crystal  space group  functional  W-site bond length averaged over the 7 nearest neighbours [Å]
Ti3WSi4  #6  r²SCAN  2.598